{"compound": "Ru2GaGe", "space_group": "Fm-3m", "system": "interstitial H", "method": "DFT (r2SCAN)", "remark": "in a cell of 16 atoms", "H–host binding energy for a single guest atom [eV]": -0.84, "relaxation volume of one H interstitial [Å³]": 4.5}